Calculated properties

Q: What does r²SCAN give for C3MnS (C2/m)?
A: The energy of formation is -0.4 eV/atom.

Task: estimate the GGA-PBE result for BiKO2 (C2/c).
Answer: energy of formation -1.4 eV/atom

Q: What does r²SCAN give for Cs2F4Zn (I4/mmm)?
A: The energy of formation is -2.8 eV/atom.

Task: estimate the r²SCAN result for Cm3NiPd2 (Cmcm).
Answer: energy of formation -0.6 eV/atom

Task: estimate the r2SCAN+rVV10 result for BrPtY (P4/nmm).
Answer: energy of formation -1.5 eV/atom

Q: What does r²SCAN give for HfPRh (Pnma)?
A: The energy of formation is -1.3 eV/atom.

Task: estimate the r2SCANh result for OTl2 (R-3m).
Answer: energy of formation -0.6 eV/atom
Measurements on it find a formation enthalpy of -178 kJ/mol (298 K).

Q: What does r²SCAN give for Co7Mn2Se8 (I-4m2)?
A: The energy of formation is -0.3 eV/atom.

Q: What does r2SCAN+D4 give for PtSCl (C2/m)?
A: The energy of formation is -0.5 eV/atom.

Task: estimate the r2SCAN+rVV10 result for NdPb4Sb4 (P3m1).
Answer: energy of formation -0.3 eV/atom

Q: What does r²SCAN give for FLi?
A: The energy of formation is -3.2 eV/atom.
In experiments on it, the formation enthalpy is -611.7 kJ/mol (298 K).

Task: estimate the r²SCAN result for CsCu4Se4 (I4/m).
Answer: energy of formation -0.4 eV/atom